Calculated properties

[LAK] Zn₂CdSSe₂ (space group P1, triclinic) (remark: doubtful: it includes the strain energy of another functional's geometry): energy of formation = -0.9 eV per atom
[DFT (LDA)] Sb₂Te₃, 2D sheet: energy of formation = 0.0 eV per atom
[PBE+rVV10L] LaScTaNbO₈ (space group C2, monoclinic) (remark: doubtful: it includes the strain energy of another functional's geometry): energy of formation = -3.2 eV per atom
[DFT-PBEsol] MgHg3S3O (space group P3m1): energy of formation = -0.6 eV per atom
[DFT (LDA)] A15 Nb₃Ga (space group Pm3̄n, cubic): energy of formation = -0.2 eV per atom
[DFT-PBEsol] CoCuAl₂ (space group Pmn2₁, orthorhombic): energy of formation = -0.3 eV per atom
[SevenNet-0 (machine-learned potential)] YFeNi₂Pt₂ (space group Amm2, orthorhombic): energy of formation = -0.5 eV per atom
[PW91] α-quartz GeO₂: energy of formation = -1.5 eV per atom [measured: formation enthalpy -131.7 kcal/mol (quartz type)]